Calculated properties

Formula & Symmetry & Case & Theory & Remark & Result \\
\hline
Mg$_{4}$As$_{2}$Te & I$\bar{4}$m2 & - & HSE06+D3 & - & calculated lowest direct bandgap 2.32 eV; calculated band gap including spin-orbit coupling 2.18 eV; crystallographic density D$_{x}$ 3.53 g cm⁻³; decomposition energy ΔE$_{d}$ (compound minus competing phases) 92 meV/atom \\
LiTiV$_{2}$F$_{15}$ & R3c & scheme: MBD-FI, parts: layers & HSE06+MBD-FI (on r2SCAN+U+rVV10's structures) & unreliable with an alkali metal & exfoliation energy at the HSE06+MBD-FI level 10.0 meV Å⁻² \\
La$_{6}$AgSb$_{5}$ (10$\bar{1}$) surface & C2/m & - & r2SCAN meta-GGA & - & surface energy 0.56 J m-2 \\
W$_{19}$S$_{36}$ & R3 & - & HSE06 hybrid DFT & - & calculated band-gap energy 1.15 eV \\
TaMoB$_{2}$ & C2/m & - & RPBE & - & RPBE-calculated nitrogen adsorption energy ΔE_N* -1.31 eV \\
Ti$_{2}$Ge$_{3}$Si & C2 & - & r2SCAN meta-GGA & - & crystallographic density D$_{x}$ 6.16 g cm⁻³; decomposition energy ΔE$_{d}$ (compound minus competing phases) 78 meV/atom; cohesive energy E$_{c}$ 4.68 eV/atom; electronic DOS g(E$_{F}$) 0.34 per eV per atom \\
KSr$_{7}$Al$_{4}$Nb$_{4}$O$_{24}$ & P$\bar{4}$3m & - & r2SCAN meta-GGA & - & magnetic moment per atom 0.00 μB per atom \\
SiAs$_{2}$O$_{5}$ (001) surface & Pbcm & - & r2SCAN meta-GGA & - & surface energy 0.06 J m-2 \\